Calculated properties

Compound; Symmetry; Case; Functional; Remark; Result
hexagonal lanthanum sesquioxide; P-3m1; defect pair of O-site N and La-site Hf (N_O–Hf_La), charge +1, spin 1/2, on the O site with 6 La at a mean 2.73 Å, about C1 symmetry, nucleus: La with 6 O at 2.36 to 2.77 Å and 1 N at 2.65 Å, 2.65 Å from the atom with the most spin; DFT-HSE06; this charge is never the stable one; "net spin on the atom (in its Voronoi cell) 0.039 electrons; net s spin on the atom (in its PAW sphere) 0.004 electrons; net p spin on the atom (in its PAW sphere) 0.016 electrons; net d spin on the atom (in its PAW sphere) 0.009 electrons; net f spin on the atom (in its PAW sphere) 0.005 electrons"
clean (110)-oriented GaAs surface; -; "surface As atom (bonded to Ga, and to N of the adsorbate; 0.1 Å above the adsorbate-free surface's top heavy atom) beside reacted NF3 (split into FN (on As and Ga) and 2 × F (on Ga)), θ = 0.74 nm⁻²"; r2SCAN ΔSCF on r2SCAN+rVV10 geometries; "its lab check passed, but had no case like this; other products may be lower"; initial-state part of the As 3d5/2 shift (relative to the substrate's own line) 1.01 eV
bare (0001) surface of α-Al2O3; -; ordered monolayer of the phosphonic acid C6H2F5O3P (R-PO(OH)2 → RPO3H* + H*, R = pentafluorophenyl, H* on a surface anion); BEEF-vdW on rev-vdW-DF2 geometries; "this kind of calculation missed its lab check; at one density or more, protons moved, so the layer isn't quite the equation's product; at one density or more, includes a rearrangement of the surface"; packing density with the lowest energy per molecule (out of 2.04, 2.56 and 3.41) 2.56 molecules/nm²
one Zr atom on free-standing 1H-MoS2 single layer with one column of S (upper and lower) substituted by O; -; adatom at its adsorption site, supercell with 81 sheet atoms; HSE06+rVV10 on r2SCAN+rVV10 geometries; -; "highest filled level relative to the vacuum (on the atom's side) -4.50 eV; lowest empty level relative to the vacuum (on the atom's side) -3.80 eV"
gaseous Ni(CH2CHCH2)(CH3CH2O); -; -; ωB97M-V//ωB97X-D3(BJ); -; ground-state spin multiplicity 1
bilayer of GaSe-type Ga2SSe (S-Ga-Ga-Se from the bottom) on ZrS2 sliding from AbC AccA to AbC BaaB stacking; -; registry given bottom first, anions in caps, strained to a shared lattice constant a; r2SCAN+rVV10; not checked against measurements; "interlayer binding energy (in AbC AccA stacking) 16.00 meV/Å²; sliding barrier (out of AbC AccA stacking) 19.06 meV per unit cell; sliding barrier per area (out of AbC AccA stacking) 1.634 meV/Å²; sliding barrier (out of AbC BaaB stacking) 8.20 meV per unit cell"
ordered Ga0.25Al0.75P; P-43m; Zn at an interstitial site (Zn_i), ordered alloy; DFT-HSE06; the guest may have taken a host atom's site; distance from the Zn atom to its nearest neighbour, P (charge 0) 2.25 Å
Si (elemental silicon); -; defect pair of Na at an interstitial site and Au on a lattice site (Na_i–Au_Si), net magnetization 1 μB (q = +1), 0 μB (q = 0); HISS; "the spin is unsure; such values missed their lab check"; "vertical emission energy if radiative (electron capture at charge +1) 0.87 eV; vertical photoionization energy (electron release from charge 0) 1.15 eV; vertical emission energy if radiative (hole capture at charge 0) 0.27 eV; vertical photoionization energy (hole release from charge +1) 0.55 eV"
Co; Fm-3m; solute In on the (111) surface, unreconstructed, with the B step (close-packed, with a triangular microfacet), on the vicinal (332) surface with terraces 11.3 Å wide, one In per 7.3 Å of step, with In as an adatom on the terrace, in an hcp hollow; DFT-PBEsol; "not checked against measurements; on a coarse k-mesh"; energy above its best site as an adatom on the terrace 0.01 eV
amorphous mixed oxide of indium, gallium and zinc in the atomic proportions 1:2:1; -; Ga atom (bonded to 4 O at 1.84 to 1.92 Å), pristine, quenched model 8; HSE06 on r2SCAN geometries; "such values missed their lab check; a learned potential made the glass"; quadrupole coupling C_Q of ⁷¹Ga 17.2 MHz
3R-moly disulfide; -; S-site Si (Si_S), at the 3a Wyckoff position with 3 Mo nearest neighbours, average distance 2.40 Å; DD-RSH-CAM; a lower state may be missing; emission width at 300 K (electron capture at charge 0) 0.20 eV
the reaction H2* + Br* → HBr* + H* on Mo/Si-terminated tetragonal MoSi2(110); -; -; rev-vdW-DF2; -; "H-H distance in the transition state (breaking bond) 1.99 Å; H-Br distance in the transition state (forming bond) 1.48 Å; magnitude of the transition state's imaginary frequency (rigid slab) 32 cm-1; net Bader charge on the adsorbate in the transition state -0.36 e; zero-point correction to the forward barrier -0.08 eV"
HfZrO4; Pc; C on O's site next to Si on Hf's site, polar orthorhombic phase, Hf and Zr in alternate (001) planes, charge +1, spin 1/2, on the O site with 2 Hf and 1 Zr at a mean 2.11 Å, about C1 symmetry, nucleus: Hf with 7 O at 2.09 to 2.24 Å, 3.11 Å from the atom with the most spin; DD-PBE0 on HSE06 geometries; the isotropic part lacks core polarization; "isotropic ¹⁷⁷Hf hyperfine coupling a 24.5 MHz; axial ¹⁷⁷Hf hyperfine coupling b (A∥ = a + 2b) 1.36 MHz"
reaction H2O* + O* → 2 OH* on Si-terminated Mo3Si(110) precovered with 11.8 O per nm²; -; supercell area of 1.35 nm²; rev-vdW-DF2; "this method missed its lab check on clean surfaces' barriers; the surface itself rearranges; the layer has a lower arrangement that the search missed; the layer rearranges into a higher form than its reference, and a lower one may exist; the top lies below the separated reactants or products"; reverse activation barrier from the separately adsorbed products 0.87 eV
MgO (magnesium monoxide); -; defect pair of a missing Mg atom and Mg-site Sc (v_Mg–Sc_Mg), charge 0, spin 1/2, about Cs symmetry, nucleus: O with 6 Mg at 2.08 to 2.14 Å, 2.93 Å from the atom with the most spin; DFT-HSE06; HSE06, which gave the structure, may spread the hole too far; "isotropic ¹⁷O hyperfine coupling a -2.41 MHz; axial ¹⁷O hyperfine coupling b (A∥ = a + 2b) -5.46 MHz; quadrupole coupling eQVzz/h of ¹⁷O -0.77 MHz; field-gradient asymmetry η 0.56; net spin on the atom (in its Voronoi cell) 0.030 electrons; net s spin on the atom (in its PAW sphere) 0.001 electrons"
gaseous SbCl2(NHtBu); -; name: (tert-butylamido)dichloroantimony; r2SCAN-D4//ωB97X-D3(BJ); "not checked against measurements; the ion is at best metastable"; adiabatic ionization energy 8.14 eV
the reaction AlH(hfac)* → Al(hfac)* + H* on Al/Cu-terminated θ-CuAl2(101); -; hfac: hexafluoroacetylacetonate; r2SCAN+rVV10//rev-vdW-DF2; this method puts whole depositions too far uphill; reaction energy (each species adsorbed separately) -0.03 eV
monoclinic hafnium(IV) oxide; -; defect pair of O-site F and Hf-site Ba (F_O–Ba_Hf), O site, CN = 3 (Hf), d_avg = 2.08 Å, M = 1 μB (q = +2), 0 μB (q = +1); HISS; such barriers missed their lab check, and real ones can be far lower; classical capture barrier from the configuration-coordinate curves (electron capture at charge +2) 2.40 eV
clean Ru(0001); -; "band of the bend of CH bonded to two C and Ru (the 7th highest in wavenumber of 7 such; one mode per cell) at the reacting site after the step C5H5* → C5H4* + H* (earlier: Cp is adsorbed alone), 1.0 nm² surface cell"; DFT-PBEsol; "such values missed their lab check in r2SCAN+rVV10; the product may have lower forms"; harmonic wavenumber 684 cm-1
reaction AlH3(N(CH3)3)* → AlH3* + N(CH3)3* on Al-terminated Al3Ti(110) precovered with 7.1 Br per nm²; -; supercell area of 1.4 nm²; optB88-vdW//rev-vdW-DF2; "the same calculation in rev-vdW-DF2 missed its lab check on clean surfaces' barriers; the surface itself rearranges; the layer rearranges into a lower form than its reference; the search may have missed a lower arrangement of the layer; may include a further rebuilding of the surface; only an estimate, as no saddle converged"; "energy of the transition state relative to the gas-phase reactant 0.23 eV; energy of the transition state less that on the clean surface, both relative to the gas 1.08 eV"
cubic boron nitride; -; B-site Co (Co_B), net magnetization 2 μB (q = 0), 3 μB (q = -1); DFT-r2SCAN; this method missed its lab check; "transition level above valence band (0/-1) 1.95 eV; transition level below conduction band (0/-1) 3.04 eV"
zincblende Ge0.5Si0.5; -; Ge-site Ru (Ru_Ge), modeled as ordered, uncharged defect; PBEsol (partly with r2SCAN force constants) + T-matrix; "not checked against measurements; from a small supercell, whose images affect the defect strongly; the real, disordered material conducts heat much less well"; lowest resonant phonon-scattering frequency (sharp or broad, from the scattering phase shifts) 2.7 THz
gas-phase dissociative electron attachment e⁻ + Pt(vtms)(CO)2 → Pt(CO)2⁻ + SiMe3(vinyl); -; vtms: vinyltrimethylsilane; ωB97M-V//ωB97X-D3(BJ); not checked against measurements; thermochemical threshold energy at 0 K 0.48 eV
Ga-Zn-O in the amorphous phase (Ga:Zn at. ratio 1:5); -; "O atom (bonded to 1 Ga and 2 Zn; 3.18 Å from the defect) at an O vacancy holding one H (charge +1; as H on metal; the missing O was bonded to 4 Zn; nearest metals Zn at 1.9 Å, Zn at 2.0 Å, Zn at 2.0 Å, Zn at 2.4 Å and Zn at 3.1 Å)"; DFT-r2SCAN; "not checked against measurements; a learned potential made the glass; without the cell's charged background, about 0.2 eV higher per unit of positive charge; with the core hole its sign may differ"; "initial-state O 1s binding-energy shift (relative to its element's mean in the defect-free film) -0.39 eV; initial-state O 1s binding-energy shift (relative to the same atom without the defect) -0.04 eV"
the aqueous oxidation of the Si-H bond of Si(SiH3)2F-H (a cluster model of silicon) by H2O2 with F⁻; -; 3 further explicit waters, etchant at 1 mol/L, its parts already together, multistep oxidation; DLPNO-CCSD(T)/CBS//B3LYP-D4 plus ωB97M-V/SMD solvation; this method missed its lab check; "Gibbs energy of the reactant complex relative to the separated reactants (25 °C) 22.0 kJ/mol; Gibbs energy of the intermediate relative to the separated reactants (adduct, 25 °C) 23.8 kJ/mol; Gibbs energy of the second transition state relative to the separated reactants (H-O forms, Si-H breaks, O-O breaks and H transfer, 25 °C) 73.5 kJ/mol; Gibbs energy of the product complex relative to the separated reactants (25 °C) -448.9 kJ/mol"
In-Zn-O in the amorphous phase (In:Zn at. ratio 1:2); -; "Zn atom (bonded to 5 O; 3.35 Å from the defect) at interstitial H (charge +1; as a hydroxyl; nearest metals Zn at 2.3 Å, In at 2.7 Å, Zn at 2.8 Å, In at 2.9 Å and Zn at 3.0 Å)"; LAK on r2SCAN geometries; "such values missed their lab check; a learned potential made the glass; includes a lasting rearrangement of the glass"; quadrupole coupling C_Q of ⁶⁷Zn -13.6 MHz
GaN(1-100)–SiO2 interface structure; -; "Ga atom (bonded to 3 N at 1.91 to 1.95 Å; 1.9 Å from the defect's centre; 3.5 Å into the GaN from the interface) at an N vacancy (charge +1; 4.4 Å into the GaN from the interface) in a stack"; PBEsol ΔSCF on HSE06 geometries; "atoms' shifts narrowly missed their lab check; one small model of the interface"; "core-level Ga 2p binding-energy shift (relative to the same atom without the defect) 0.56 eV; initial-state part of the Ga 2p shift (relative to the same atom without the defect) 0.97 eV; final-state (screening) part of the Ga 2p shift (relative to the same atom without the defect) -0.41 eV"
wurtzite AlN; P63mc; interstitial As, neutral, 1 unpaired electron; DFT-HSE06; -; "distance from As to N (the nearest N) 1.80 Å; stretching force constant between As and N (the nearest N) 24.4 eV/Å²; distance from As to Al (the nearest Al) 2.23 Å; stretching force constant between As and Al (the nearest Al) 15.8 eV/Å²; distance from As to Al (the 2nd nearest Al) 2.26 Å; stretching force constant between As and Al (the 2nd nearest Al) 13.0 eV/Å²"
gas-phase dissociative ionization e⁻ + SeMe(NiPr2) → SeMe⁺ + NiPr2 + 2 e⁻; -; -; ωB97M-V//ωB97X-D3(BJ); not checked against measurements; thermochemical threshold energy at 0 K 10.78 eV
In-Ga-O in the amorphous phase (In:Ga at. ratio 1:5); -; "O atom (bonded to 1 In and 2 Ga; 3.85 Å from the defect) at an O vacancy (charge +2; the missing O was bonded to 1 In and 2 Ga; nearest metals Ga at 2.1 Å, Ga at 2.4 Å, In at 2.5 Å, Ga at 3.6 Å and Ga at 3.6 Å)"; DFT-r2SCAN; "not checked against measurements; a learned potential made the glass; includes a lasting rearrangement of the glass; without the cell's charged background, about 0.2 eV higher per unit of positive charge; with the core hole its sign may differ"; "initial-state O 1s binding-energy shift (relative to its element's mean in the defect-free film) -0.28 eV; initial-state O 1s binding-energy shift (relative to the same atom without the defect) -0.10 eV"
the aqueous cleavage of the Si-C bond of SiF3-C2H5 (a cluster model of a low-k film, as made or after a plasma) by OH⁻; -; 3 further explicit waters, etchant at 1 mol/L, an alternative to the lowest path found, associative path; LC-ωPBE-D3(BJ)/SMD//B3LYP-D4; this method missed its lab check; Gibbs energy barrier at 25 °C (largest rise from the reactants or any minimum reached first) 146.1 kJ/mol
the aqueous cleavage of the Si-O bond of SiF-O at a corner of the cube Si8O12, whose other corners bear H (a cluster model of SiO2) by water; -; 3 further explicit waters, in pure water, associative path; LC-ωPBE-D3(BJ)/SMD//B3LYP-D4; this method missed its lab check; "Gibbs energy of the intermediate relative to the separated reactants (adduct, 25 °C) 48.7 kJ/mol; Gibbs energy of the second transition state relative to the separated reactants (Si-O breaks and 2 H transfers, 25 °C) 63.2 kJ/mol; Gibbs energy of the product complex relative to the separated reactants (25 °C) 15.3 kJ/mol"